* Ni5SbTi (P4/mmm): r²SCAN atomic volume 13.2 Å³ per atom
* Cu2PPt2 (Ccc2): r²SCAN atomic volume 13.8 Å³ per atom
* AlLa2Rh2 (C2/c): r²SCAN atomic volume 22.3 Å³ per atom
* Ag2Ca5Pt2 (Cmce): r²SCAN atomic volume 25.9 Å³ per atom
* Ag2BaCrS4 (I-42m): r²SCAN atomic volume 23.4 Å³ per atom
* AgCsHgTe2 (C2/m): r2SCAN+rVV10 atomic volume 36.1 Å³ per atom
* As2PuY (R-3m): r²SCAN atomic volume 25.6 Å³ per atom
* Rb2PbI2Br2 (I4/mmm): r2SCAN+rVV10 atomic volume 44.4 Å³ per atom
* Cu2RhZn (I-4m2): r²SCAN atomic volume 12.5 Å³ per atom
* Co3Ga8Y3 (Immm): r²SCAN atomic volume 17.0 Å³ per atom
* B2Nb2Ru (P4/mbm): r²SCAN atomic volume 11.9 Å³ per atom
* BGeNi3 (P63/mmc): r²SCAN atomic volume 10.4 Å³ per atom